When the reaction C6H5S* + H* → PhSH at a full inhibitor layer of benzenethiol (bound by PhSH + OH* → C6H5S* + H2O; 2.7 per nm²) on a-Al2O3 (7.2 OH/nm²) (1.11 nm² cell) is calculated with r2SCAN+rVV10 (remark: one patch of a glass that a learned potential made; the reference surface relaxed to a lower form; the slab has a lower form), the Bader charge of the reacting Al atom at the transition state is 2.57 e, the Bader charge of the reacting O atom at the transition state is -1.58 e, the Bader charge of the reacting H atom at the transition state is 0.42 e and the Bader charge of the reacting S atom at the transition state is -0.45 e.